tetragonal MnNiAl₂ in P4/mmm; r²SCAN; mean Bader basin volume V_Bader of Mn 16.3 Å^3; mean Bader basin volume V_Bader of Ni 18.0 Å^3; mean Bader basin volume V_Bader of Al 8.2 Å^3
tetragonal K₂ThI₂Br₄ in I4/mmm; r2SCAN+rVV10; energy separation ΔE to the next valence band 0.00 eV